Within r2SCAN+rVV10 shifted to the HSE06 gap, Cd5GeBr12 (C2/m) is found to have a n(589 nm, E ⊥ ab) of 2.12, a nb(589 nm) of 2.17 and a refractive index along the a axis at 589 nm of 2.17. Sr3TeO6 (tristrontium tellurate) (R-3) was studied in r2SCAN, where its Te–O nearest-neighbor distance equals 1.93 Å and its Sr–O nearest-neighbor distance equals 2.42 Å. Y6CN2S3 (C2/m) was studied in r2SCAN, where its V/N equals 18.1 Å³ per atom. Within r2SCAN, LaNi4In (Cmmm) is found to have a density of electronic states at εF of 0.51 per eV per atom.